Within a mean-field microkinetic model on optB88-vdW//rev-vdW-DF2 (worse than guessing on published processes), thermal ALD of Mo on Mo(110) from MoCp2Cl2, then (CH3)3CNH2 (doses: 10 Pa for 2 s then 100 Pa for 10 s, with 5 s purges) (remark: this model missed its lab check; the precursor already loosens a ligand as it lands; the model has no sink for the precursor's carbon, so any that stays limits growth; no growth of Mo, with solid C favoured; that may be false, as this functional puts deposition too far uphill) is found to have a net number of Mo atoms deposited per unit area per cycle at 100 °C of 0.00 atoms/nm², a net number of Mo atoms deposited per unit area per cycle at 200 °C of 0.00 atoms/nm², a net number of Mo atoms deposited per unit area per cycle at 300 °C of 0.00 atoms/nm² and a net number of Mo atoms deposited per unit area per cycle at 400 °C of 0.00 atoms/nm². thermal ALD of MoSi2 on Si-terminated hexagonal MoSi2(10-11) from MoI4, then SiH3Cl (doses: 10 Pa for 2 s then 100 Pa for 10 s, with 5 s purges) was studied in a mean-field microkinetic model on r2SCAN+rVV10//rev-vdW-DF2 (worse than guessing on published processes) (remark: this model missed its lab check; growth from the precursor alone may be false; saturation is unsure, as dense layers rebuild the surface; no growth of MoSi2; that may be false, as this functional puts deposition too far uphill), where its net number of Mo atoms deposited per unit area per cycle at 100 °C equals 0.00 atoms/nm² and its net number of Si atoms deposited per unit area per cycle at 100 °C equals 0.0051 atoms/nm². Within a mean-field microkinetic model on r2SCAN+rVV10//rev-vdW-DF2 (worse than guessing on published processes), thermal-mode ALD of Mo5Si3, step 1 Mo(CO)6, step 2 SiCl4, step 3 H2, on the Si-terminated Mo5Si3(110) growth surface (doses: 10 Pa for 2 s then 100 Pa for 10 s then 100 Pa for 10 s, with 5 s purges) (remark: this model missed its lab check; growth from the precursor alone may be false; the model has no sink for the precursor's carbon, so any that stays limits growth; unlimited, CVD-like growth from an endless supply of gas, off the film's composition) is found to have a net number of Mo atoms deposited per unit area per cycle at 400 °C of 0.21 atoms/nm² and a net number of Si atoms deposited per unit area per cycle at 400 °C of 0.061 atoms/nm².